Relaxed structures from a DFT study of CH2C adsorbed on Al/Cu-terminated η2-CuAl(001) (axes b < c < a)

They can include metastable forms and reference structures, such as a clean host or a free molecule. Learned potentials proposed many of the starting structures, and made any amorphous part.

A slab (Al60C2Cu55H2), relaxed in rev-vdW-DF2 with the first 80 atoms held:
119
Lattice="11.861 0 0 -5.7262 10.3872 0 0 0 27.5" pbc="T T F"
Al 3.222 1.439 6
Cu 5.719 1.651 6.026
Al -0.295 3.516 6
Cu 2.202 3.728 6.026
Al 8.048 5.594 6
Cu -1.315 5.806 6.026
Al 4.531 7.671 6
Cu 7.028 7.883 6.026
Al 1.013 9.749 6
Cu 3.511 9.961 6.026
Al 8.217 1.863 6.053
Al 4.699 3.94 6.053
Al 1.182 6.018 6.053
Al -2.335 8.095 6.053
Al 6.008 10.173 6.053
Cu 1.074 1.818 7.314
Cu 9.417 3.895 7.314
Cu 5.9 5.973 7.314
Cu 2.382 8.05 7.314
Cu -1.135 10.128 7.314
Cu 10.333 1.429 7.399
Cu 6.815 3.507 7.399
Cu 3.298 5.584 7.399
Cu -0.219 7.662 7.399
Cu -3.737 9.739 7.399
Al 5.745 1.694 8.638
Al 2.228 3.772 8.638
Al -1.29 5.849 8.638
Al 7.054 7.926 8.638
Al 3.536 10.004 8.638
Al 2.954 0.985 8.86
Al -0.563 3.063 8.86
Al 7.78 5.14 8.86
Al 4.263 7.217 8.86
Al 0.745 9.295 8.86
Al 0.163 0.276 9.083
Al 8.507 2.353 9.083
Al 4.989 4.431 9.083
Al 1.472 6.508 9.083
Al -2.046 8.586 9.083
Cu 7.436 0.541 10.321
Cu 3.919 2.618 10.321
Cu 0.401 4.696 10.321
Cu -3.116 6.773 10.321
Cu 5.227 8.851 10.321
Cu 4.834 0.152 10.406
Cu 1.317 2.229 10.406
Cu -2.201 4.307 10.406
Cu 6.143 6.384 10.406
Cu 2.625 8.462 10.406
Al 9.552 0.107 11.668
Cu 0.189 0.319 11.694
Al 2.686 0.531 11.72
Al 6.035 2.185 11.668
Cu 8.532 2.397 11.694
Al -0.832 2.608 11.72
Al 2.517 4.262 11.668
Cu 5.015 4.474 11.694
Al 7.512 4.686 11.72
Al -1 6.34 11.668
Cu 1.497 6.551 11.694
Al 3.995 6.763 11.72
Al -4.518 8.417 11.668
Cu -2.02 8.629 11.694
Al 0.477 8.841 11.72
Cu 7.404 0.486 12.982
Cu 3.886 2.564 12.982
Cu 0.369 4.641 12.982
Cu -3.148 6.718 12.982
Cu 5.195 8.796 12.982
Cu 4.802 0.097 13.067
Cu 1.284 2.175 13.067
Cu -2.233 4.252 13.067
Cu 6.111 6.33 13.067
Cu 2.593 8.407 13.067
Al 0.214 0.362 14.305
Al 8.557 2.44 14.305
Al 5.04 4.517 14.305
Al 1.523 6.595 14.305
Al -1.995 8.672 14.305
Al 5.805 1.764 14.522
Al -1.258 5.935 14.522
Al 7.096 7.981 14.525
Al 3.564 10.068 14.526
Al 2.235 3.784 14.597
Al 3.006 1.01 14.76
Al -0.567 3.12 14.761
Al 7.805 5.187 14.752
Al 4.298 7.278 14.751
Al 0.775 9.34 14.752
Cu 10.272 1.263 16.042
Cu 3.233 5.473 16.041
Cu -3.853 9.605 16.042
Cu 4.17 3.067 16.139
Cu 6.755 3.361 16.08
Cu 0.673 5.132 16.14
Cu -0.317 7.538 16.08
Cu 7.686 0.986 16.197
Cu -2.846 7.206 16.197
Cu 5.453 9.233 16.15
Al 9.016 3.045 17.111
Al 5.432 5.131 17.14
Al 1.872 7.234 17.14
Al -1.686 9.365 17.11
Cu 2.849 1.251 17.247
Cu -0.278 3.098 17.248
Al 5.43 1.335 17.302
Cu 7.924 5.263 17.261
Al -1.452 5.399 17.303
Cu 4.345 7.357 17.275
Al 6.841 7.526 17.318
Cu 0.784 9.48 17.261
Al 3.289 9.624 17.318
Al 0.383 0.647 17.467
Al 2.244 3.798 17.597
C 1.26 2.131 18.319
C 1.772 2.992 19.404
H 2.622 2.628 19.997
H 1.045 3.559 20

A slab (Al60C2Cu55H2), relaxed in rev-vdW-DF2 with the first 80 atoms held:
119
Lattice="11.861 0 0 -5.7262 10.3872 0 0 0 27.5" pbc="T T F"
Al 3.222 1.439 6
Cu 5.719 1.651 6.026
Al -0.295 3.516 6
Cu 2.202 3.728 6.026
Al 8.048 5.594 6
Cu -1.315 5.806 6.026
Al 4.531 7.671 6
Cu 7.028 7.883 6.026
Al 1.013 9.749 6
Cu 3.511 9.961 6.026
Al 8.217 1.863 6.053
Al 4.699 3.94 6.053
Al 1.182 6.018 6.053
Al -2.335 8.095 6.053
Al 6.008 10.173 6.053
Cu 1.074 1.818 7.314
Cu 9.417 3.895 7.314
Cu 5.9 5.973 7.314
Cu 2.382 8.05 7.314
Cu -1.135 10.128 7.314
Cu 10.333 1.429 7.399
Cu 6.815 3.507 7.399
Cu 3.298 5.584 7.399
Cu -0.219 7.662 7.399
Cu -3.737 9.739 7.399
Al 5.745 1.694 8.638
Al 2.228 3.772 8.638
Al -1.29 5.849 8.638
Al 7.054 7.926 8.638
Al 3.536 10.004 8.638
Al 2.954 0.985 8.86
Al -0.563 3.063 8.86
Al 7.78 5.14 8.86
Al 4.263 7.217 8.86
Al 0.745 9.295 8.86
Al 0.163 0.276 9.083
Al 8.507 2.353 9.083
Al 4.989 4.431 9.083
Al 1.472 6.508 9.083
Al -2.046 8.586 9.083
Cu 7.436 0.541 10.321
Cu 3.919 2.618 10.321
Cu 0.401 4.696 10.321
Cu -3.116 6.773 10.321
Cu 5.227 8.851 10.321
Cu 4.834 0.152 10.406
Cu 1.317 2.229 10.406
Cu -2.201 4.307 10.406
Cu 6.143 6.384 10.406
Cu 2.625 8.462 10.406
Al 9.552 0.107 11.668
Cu 0.189 0.319 11.694
Al 2.686 0.531 11.72
Al 6.035 2.185 11.668
Cu 8.532 2.397 11.694
Al -0.832 2.608 11.72
Al 2.517 4.262 11.668
Cu 5.015 4.474 11.694
Al 7.512 4.686 11.72
Al -1 6.34 11.668
Cu 1.497 6.551 11.694
Al 3.995 6.763 11.72
Al -4.518 8.417 11.668
Cu -2.02 8.629 11.694
Al 0.477 8.841 11.72
Cu 7.404 0.486 12.982
Cu 3.886 2.564 12.982
Cu 0.369 4.641 12.982
Cu -3.148 6.718 12.982
Cu 5.195 8.796 12.982
Cu 4.802 0.097 13.067
Cu 1.284 2.175 13.067
Cu -2.233 4.252 13.067
Cu 6.111 6.33 13.067
Cu 2.593 8.407 13.067
Al 0.214 0.362 14.305
Al 8.557 2.44 14.305
Al 5.04 4.517 14.305
Al 1.523 6.595 14.305
Al -1.995 8.672 14.305
Al 5.789 1.762 14.53
Al 2.27 3.833 14.532
Al -1.243 5.918 14.535
Al 7.134 7.987 14.509
Al 3.5 10.022 14.606
Al -0.519 3.127 14.725
Al 4.298 7.212 14.707
Al 2.972 1.026 14.771
Al 7.811 5.182 14.756
Al 0.732 9.366 14.764
Cu 10.278 1.315 15.917
Cu 5.443 9.209 15.94
Cu 6.724 3.365 16.075
Cu 3.205 5.438 16.071
Cu -0.282 7.525 16.087
Cu -3.887 9.62 16.119
Cu 7.738 0.972 16.231
Cu 4.148 3.03 16.187
Cu 0.67 5.129 16.187
Cu -2.853 7.21 16.179
Al 8.93 3.031 17.119
Al 5.399 5.15 17.115
Al 1.946 7.283 17.127
Al -1.626 9.296 17.111
Cu -0.493 3.178 17.213
Cu 4.361 7.387 17.196
Cu 2.971 1.092 17.294
Al 5.506 1.294 17.301
Al 1.919 3.265 17.261
Cu 7.866 5.297 17.254
Al -1.515 5.44 17.296
Al 6.812 7.582 17.286
Cu 0.907 9.469 17.279
Al 0.281 0.719 17.584
Al 3.579 9.817 17.633
C 10.738 0.095 18.908
C 10.722 0.141 20.25
H 11.578 0.494 20.842
H 4.129 10.217 20.85

A slab (Al60C2Cu55H2), relaxed in rev-vdW-DF2 with the first 80 atoms held:
119
Lattice="11.861 0 0 -5.7262 10.3872 0 0 0 27.5" pbc="T T F"
Al 3.222 1.439 6
Cu 5.719 1.651 6.026
Al -0.295 3.516 6
Cu 2.202 3.728 6.026
Al 8.048 5.594 6
Cu -1.315 5.806 6.026
Al 4.531 7.671 6
Cu 7.028 7.883 6.026
Al 1.013 9.749 6
Cu 3.511 9.961 6.026
Al 8.217 1.863 6.053
Al 4.699 3.94 6.053
Al 1.182 6.018 6.053
Al -2.335 8.095 6.053
Al 6.008 10.173 6.053
Cu 1.074 1.818 7.314
Cu 9.417 3.895 7.314
Cu 5.9 5.973 7.314
Cu 2.382 8.05 7.314
Cu -1.135 10.128 7.314
Cu 10.333 1.429 7.399
Cu 6.815 3.507 7.399
Cu 3.298 5.584 7.399
Cu -0.219 7.662 7.399
Cu -3.737 9.739 7.399
Al 5.745 1.694 8.638
Al 2.228 3.772 8.638
Al -1.29 5.849 8.638
Al 7.054 7.926 8.638
Al 3.536 10.004 8.638
Al 2.954 0.985 8.86
Al -0.563 3.063 8.86
Al 7.78 5.14 8.86
Al 4.263 7.217 8.86
Al 0.745 9.295 8.86
Al 0.163 0.276 9.083
Al 8.507 2.353 9.083
Al 4.989 4.431 9.083
Al 1.472 6.508 9.083
Al -2.046 8.586 9.083
Cu 7.436 0.541 10.321
Cu 3.919 2.618 10.321
Cu 0.401 4.696 10.321
Cu -3.116 6.773 10.321
Cu 5.227 8.851 10.321
Cu 4.834 0.152 10.406
Cu 1.317 2.229 10.406
Cu -2.201 4.307 10.406
Cu 6.143 6.384 10.406
Cu 2.625 8.462 10.406
Al 9.552 0.107 11.668
Cu 0.189 0.319 11.694
Al 2.686 0.531 11.72
Al 6.035 2.185 11.668
Cu 8.532 2.397 11.694
Al -0.832 2.608 11.72
Al 2.517 4.262 11.668
Cu 5.015 4.474 11.694
Al 7.512 4.686 11.72
Al -1 6.34 11.668
Cu 1.497 6.551 11.694
Al 3.995 6.763 11.72
Al -4.518 8.417 11.668
Cu -2.02 8.629 11.694
Al 0.477 8.841 11.72
Cu 7.404 0.486 12.982
Cu 3.886 2.564 12.982
Cu 0.369 4.641 12.982
Cu -3.148 6.718 12.982
Cu 5.195 8.796 12.982
Cu 4.802 0.097 13.067
Cu 1.284 2.175 13.067
Cu -2.233 4.252 13.067
Cu 6.111 6.33 13.067
Cu 2.593 8.407 13.067
Al 0.214 0.362 14.305
Al 8.557 2.44 14.305
Al 5.04 4.517 14.305
Al 1.523 6.595 14.305
Al -1.995 8.672 14.305
Al 5.78 1.764 14.527
Al 2.286 3.838 14.513
Al -1.258 5.912 14.531
Al 7.078 7.997 14.527
Al 3.577 10.072 14.52
Al 4.294 7.262 14.748
Al 2.977 1.042 14.757
Al -0.536 3.126 14.805
Al 7.825 5.175 14.752
Al 0.779 9.351 14.767
Cu 10.235 1.295 16.049
Cu 6.713 3.386 16.06
Cu 0.654 5.128 16.136
Cu 3.205 5.455 16.063
Cu -2.898 7.217 16.146
Cu -0.305 7.539 16.08
Cu -3.831 9.609 16.068
Cu 7.665 0.956 16.171
Cu 4.165 3.053 16.176
Cu 5.464 9.291 16.167
Al 1.878 7.211 17.15
Al -1.647 9.301 17.143
Al 0.558 0.963 17.158
Al 8.778 2.923 17.231
Al 5.366 5.13 17.167
Cu 7.791 5.338 17.238
Cu 3.029 1.143 17.267
Al 5.503 1.315 17.319
Cu -0.42 3.179 17.332
Al 2.012 3.409 17.325
Al -1.466 5.668 17.328
Cu 4.343 7.376 17.262
Al 6.812 7.586 17.342
Cu 0.823 9.448 17.284
Al 3.303 9.632 17.316
C -1.97 4.079 18.395
C -1.187 3.57 19.428
H -1.401 2.606 19.905
H -0.44 4.179 19.954

A slab (Al60C2Cu55H2), relaxed in rev-vdW-DF2 with the first 80 atoms held:
119
Lattice="11.861 0 0 -5.7262 10.3872 0 0 0 27.5" pbc="T T F"
Al 3.222 1.439 6
Cu 5.719 1.651 6.026
Al -0.295 3.516 6
Cu 2.202 3.728 6.026
Al 8.048 5.594 6
Cu -1.315 5.806 6.026
Al 4.531 7.671 6
Cu 7.028 7.883 6.026
Al 1.013 9.749 6
Cu 3.511 9.961 6.026
Al 8.217 1.863 6.053
Al 4.699 3.94 6.053
Al 1.182 6.018 6.053
Al -2.335 8.095 6.053
Al 6.008 10.173 6.053
Cu 1.074 1.818 7.314
Cu 9.417 3.895 7.314
Cu 5.9 5.973 7.314
Cu 2.382 8.05 7.314
Cu -1.135 10.128 7.314
Cu 10.333 1.429 7.399
Cu 6.815 3.507 7.399
Cu 3.298 5.584 7.399
Cu -0.219 7.662 7.399
Cu -3.737 9.739 7.399
Al 5.745 1.694 8.638
Al 2.228 3.772 8.638
Al -1.29 5.849 8.638
Al 7.054 7.926 8.638
Al 3.536 10.004 8.638
Al 2.954 0.985 8.86
Al -0.563 3.063 8.86
Al 7.78 5.14 8.86
Al 4.263 7.217 8.86
Al 0.745 9.295 8.86
Al 0.163 0.276 9.083
Al 8.507 2.353 9.083
Al 4.989 4.431 9.083
Al 1.472 6.508 9.083
Al -2.046 8.586 9.083
Cu 7.436 0.541 10.321
Cu 3.919 2.618 10.321
Cu 0.401 4.696 10.321
Cu -3.116 6.773 10.321
Cu 5.227 8.851 10.321
Cu 4.834 0.152 10.406
Cu 1.317 2.229 10.406
Cu -2.201 4.307 10.406
Cu 6.143 6.384 10.406
Cu 2.625 8.462 10.406
Al 9.552 0.107 11.668
Cu 0.189 0.319 11.694
Al 2.686 0.531 11.72
Al 6.035 2.185 11.668
Cu 8.532 2.397 11.694
Al -0.832 2.608 11.72
Al 2.517 4.262 11.668
Cu 5.015 4.474 11.694
Al 7.512 4.686 11.72
Al -1 6.34 11.668
Cu 1.497 6.551 11.694
Al 3.995 6.763 11.72
Al -4.518 8.417 11.668
Cu -2.02 8.629 11.694
Al 0.477 8.841 11.72
Cu 7.404 0.486 12.982
Cu 3.886 2.564 12.982
Cu 0.369 4.641 12.982
Cu -3.148 6.718 12.982
Cu 5.195 8.796 12.982
Cu 4.802 0.097 13.067
Cu 1.284 2.175 13.067
Cu -2.233 4.252 13.067
Cu 6.111 6.33 13.067
Cu 2.593 8.407 13.067
Al 0.214 0.362 14.305
Al 8.557 2.44 14.305
Al 5.04 4.517 14.305
Al 1.523 6.595 14.305
Al -1.995 8.672 14.305
Al 5.777 1.757 14.531
Al 2.252 3.842 14.528
Al -1.249 5.917 14.52
Al 7.089 7.996 14.528
Al 3.594 10.07 14.512
Al -0.532 3.107 14.748
Al 2.999 1.02 14.751
Al 7.814 5.196 14.767
Al 4.286 7.274 14.757
Al 0.772 9.358 14.804
Cu -0.317 7.527 16.049
Cu 7.689 0.973 16.136
Cu 10.24 1.3 16.063
Cu 4.138 3.063 16.147
Cu 6.73 3.383 16.08
Cu 3.205 5.454 16.068
Cu -3.839 9.619 16.06
Cu 0.638 5.136 16.167
Cu -2.886 7.188 16.172
Cu 5.474 9.285 16.176
Al 5.389 5.146 17.143
Al 0.539 0.975 17.166
Cu 2.965 1.183 17.237
Al 8.913 3.055 17.15
Al 1.867 7.195 17.157
Al -1.774 9.156 17.234
Al 5.568 1.512 17.327
Cu -0.483 3.221 17.261
Al 1.986 3.431 17.342
Cu 7.858 5.293 17.284
Al -1.522 5.477 17.316
Cu 4.338 7.376 17.267
Al 6.812 7.547 17.319
Cu 0.889 9.411 17.331
Al 3.322 9.642 17.324
C -0.658 10.311 18.395
C 0.128 9.803 19.426
H 6.603 0.025 19.949
H -0.084 8.839 19.906
